monoclinic ZnInGaTe2S2 (space group C2) by r2SCAN+rVV10 -> nearest-neighbour Ga–S distance 2.31 angstrom, nearest-neighbour Zn–S distance 2.36 angstrom, nearest-neighbour In–S distance 2.52 angstrom, nearest-neighbour Ga–Te distance 2.59 angstrom
tetragonal Y4ScTe5 (space group I4/m) by r2SCAN+rVV10 -> unscreened plasma frequency 4.58 eV, root mean square (RMS) electron velocity on the Fermi surface 6.02 ×10⁵ m/s, bulk resistivity × electron mean free path 14.9 ×10⁻¹⁶ Ω m², ωp,min 4.32 eV, maximum plasma frequency 5.07 eV, resistivity–mean free path product along the best axis 12.8 ×10⁻¹⁶ Ω m²
monoclinic Co2Mn3S8 (space group C2/m) by r2SCAN meta-GGA -> hole effective mass mh* at 2° from [100] 1.1 mₑ, hole effective mass along [010] 2.2 mₑ, hole eff. mass (2° from ab-plane normal) 6.1 mₑ
orthorhombic CuGa2O(SeO3)3 (space group Pmna) by r2SCAN meta-GGA -> spacing between the uppermost valence band and the next one of like spin 0.52 eV